According to PBE, CdZnPt$_{2}$F$_{12}$ (space group P-1) has a longest Cd bond length in the first coordination shell of 2.264 Å.
According to rVV10, protactinium oxytribromide (PaOBr$_{3}$) (space group C2/m) (strained +2.4% in shear between [100] and [010]) has a strain-induced change in total energy of 0.295 meV atom⁻¹ and a shear stress component of 0.132 GPa.
At the BKS (force field) level, alpha-cristobalite SiO2 (space group P41212) (+0.75% shear strain between [110] and [001]) shows a softest optical mode frequency at q = 0 (negative if unstable) of 102.8 cm-1.
According to PBE, InGaSb$_{2}$ (space group R-3m) has a Debye temperature derived from elastic moduli of 159.8 K.